First-principles data

crystal	space group	method	remark	formation energy referenced to the Pnma phases of HfO2 and ZrO2 [meV atom⁻¹]
HfZr3O8	No. 6	HSE06	doubtful: it includes the strain energy of another functional's geometry	0.525